DFT results

Q: What does RPBE ΔSCF on r2SCAN+rVV10 geometries give for a surface Ti atom (bonded to 5 N, and to C of the adsorbate; 0.1 Å above the adsorbate-free surface's top heavy atom) beside the adsorbed product of the step ZnEt2 → ZnEt* + Et* on TiN(100) (clean surface) (coverage 0.86 per nm²) (remark: its lab check passed, but had no case like this; the product may have lower forms)?
A: The binding energy offset of the titanium 2p3/2 photoemission peak from the substrate's own peak is 0.26 eV.

Task: estimate the HSE06 ΔSCF on r2SCAN+rVV10 geometries result for a Ti atom (in C4H12O4Ti; bonded to 4 O, and to Cl of the surface) of reacted Ti(OMe)4 (turned into C4H12ClO4Ti (with Cl from the slab, on Si)) on Si(100)-(2×1) with two Cl atoms per dimer, one at each end (coverage 0.85 per nm²) (remark: not checked against measurements; other products may be lower; less sure, as electrons probably drifted into a level that the hole pulls down; less sure for a transition metal in a compound).
Answer: core-level Ti 2p3/2 binding-energy shift (relative to Ti bonded to 4 O in gaseous Ti(OMe)4) 0.07 eV